First-principles data

Calculations on the transition state of the gas-phase silylation MoH2Cp2 + SiHCl3 → MoH(SiCl3)Cp2 + H2 (singlet PES) with ωB97X-D3(BJ) yield a H–H bond-forming distance of 0.77 Å and a Mayer bond order of the nascent H–H bond of 0.86. Calculations on the reactant complex of the gas-phase protolysis WHCp2Cl + HCl → WCp2Cl2 + H2 (multiplicity = 1) with ωB97X-D3(BJ) yield an interatomic distance for the H-H bond made in the reaction of 2.67 Å and a bond order (Mayer) of the H-H bond created by the reaction of 0.00.